Calculated properties

isolated neutral Pd–Te atom pair, lowest state identified, spin-unrestricted SCF by scalar-relativistic ωB97M-V (remark: unlike r2SCAN's) → net number of unpaired spins (0.5 Å apart) 2
otherwise H-terminated Si(001)-(2×1) with nonrebonded SB steps, reaction BH3(g) → BH2* + H* (dissociative adsorption) at two neighbouring atoms of a step's edge (bare Si and bare Si), surface cell area 4.73 nm² by r²SCAN+rVV10 (remark: the saddle may be that of another motion) → zero-point correction to the activation barrier (from the adsorbed state) -0.01 eV, zero-point correction to the transition-state energy (relative to the separated reactants) 0.05 eV
clean Cu(111), H2 adsorbed on a full inhibitor layer of ethanol (bound by EtOH → C2H5O* + ½ H2; 4.7 per nm²), 1.48 nm² surface unit cell by transition-state theory on rev-vdW-DF2//r²SCAN+rVV10 (remark: r2SCAN+rVV10 missed its lab check on layers' densities and losses) → log10 of the rate constant of molecular desorption in s⁻¹ (150 °C) 12.5, log10 of the rate constant of molecular desorption in s⁻¹ (250 °C) 12.4, log10 of the rate constant of molecular desorption in s⁻¹ (350 °C) 12.3, log10 of the rate constant of molecular desorption in s⁻¹ (450 °C) 12.2
amorphous oxide of In and Zn in the atomic ratio 1:1, O atom (bonded to 2 In and 2 Zn; to 2 In and 1 Zn without the defect; 3.44 Å from the defect) at an O vacancy holding one H (charge +1; as H on metal; the missing O was bonded to 3 In and 1 Zn; nearest metals In at 2.0 Å, In at 2.3 Å, In at 2.5 Å, Zn at 2.6 Å and Zn at 2.6 Å) by r2SCAN meta-GGA (remark: not checked against measurements; a learned potential made the glass; without the cell's charged background, about 0.2 eV higher per unit of positive charge; with the core hole its sign may differ) → initial-state O 1s binding-energy shift (relative to its element's mean in the defect-free film) 0.02 eV, initial-state O 1s binding-energy shift (relative to the same atom without the defect) 0.42 eV